Simulation summary

formula	method	remark	result
amorphous Si90Ti10 oxynitride with 34% N	a learned potential	-	specific mass 2.649 g/cm3; number of atoms per unit volume 76.83 atoms/nm³; average coordination number of the cations 4.06
Al2O3–ZrO2 glass (58.7 mol% Al2O3, 41.3 mol% ZrO2)	r2SCAN with HSE06's shift	a learned potential made the glass	calculated band gap energy by the Tauc method 5.46 eV; refractive index n at λ = 633 nm 1.849
ZnO–GeO2–SnO2 glass (54 mol% ZnO, 30 mol% GeO2, 16 mol% SnO2)	r²SCAN	a learned potential made the glass	ε(0) 11.6
Ge36Te27Se37 glass (at.%)	r2SCAN with HSE06's shift	a learned potential made the glass; this method failed a lab check: Tauc gap, between like materials	calculated band gap energy by the Tauc method 0.907 eV
Ge20As24S56 glass (at.%)	HSE06	a learned potential made the glass	calculated band gap (tail states excluded) 2.74 eV
C84H6Si10 glass (2.909 g/cc)	r2SCAN+rVV10	a learned potential made the glass	Young's modulus E 438 GPa; ⟨CN⟩ 3.64; average bond length 1.606 Å; formation energy relative to the pure elements 0.564 eV/atom; scalar pressure 9.4 GPa
Ge11As50Te39 glass (at.%)	r2SCAN+rVV10	a learned potential made the glass	gravimetric density 5.213 g/cm3; Young's modulus E 22.5 GPa; ⟨CN⟩ 2.74; average bond length 2.582 Å; formation energy relative to the pure elements 0.0987 eV/atom
HfO2–ZrO2–SiO2 glass (58 mol% HfO2, 36 mol% ZrO2, 6 mol% SiO2)	r2SCAN+rVV10	a learned potential made the glass	gravimetric density 7.620 g/cm3; Young's modulus E 143 GPa; average coordination number of the cations 6.30; average bond length 2.098 Å; formation energy relative to the pure elements -3.65 eV/atom
Ge17Se55S28 glass (at.%)	r2SCAN with HSE06's shift	a learned potential made the glass	refractive index n at λ = 1550 nm 2.333
SiO2–Al2O3 glass (95.3 mol% SiO2, 4.7 mol% Al2O3)	a learned potential	-	specific mass 2.207 g/cm3; number of atoms per unit volume 66.26 atoms/nm³; average coordination number of the cations 3.999
ZnO–SiO2–WO3 glass (60 mol% ZnO, 20 mol% SiO2, 20 mol% WO3)	r2SCAN+rVV10	a learned potential made the glass	gravimetric density 5.297 g/cm3; Young's modulus E 68.5 GPa; average coordination number of the cations 4.40; average bond length 1.887 Å; formation energy relative to the pure elements -2.12 eV/atom
amorphous Ti88Si12 oxide	r2SCAN with HSE06's shift	a learned potential made the glass	calculated band gap energy by the Tauc method 3.99 eV; refractive index n at λ = 633 nm 2.327
amorphous Ge25Se50Te25	r2SCAN+rVV10	a learned potential made the glass	gravimetric density 4.617 g/cm3; Young's modulus E 17.6 GPa; ⟨CN⟩ 2.53; average bond length 2.469 Å; formation energy relative to the pure elements -0.106 eV/atom
amorphous Mo55B40W5	r²SCAN	a learned potential made the glass	gravimetric density 9.212 g/cm3; ⟨CN⟩ 11.4; average bond length 2.568 Å; formation energy relative to the pure elements -0.0811 eV/atom
melt-quenched amorphous Si–B–O–N (24.6 at.% Si, 13.2 at.% B, 48.5 at.% O and 13.7 at.% N)	r2SCAN with HSE06's shift	a learned potential made the glass	calculated band gap energy by the Tauc method 6.10 eV; refractive index n at λ = 633 nm 1.575
Ta2O5–Al2O3–Y2O3 glass (45 mol% Ta2O5, 35 mol% Al2O3, 20 mol% Y2O3)	HSE06	a learned potential made the glass	calculated bandgap with tail states 4.97 eV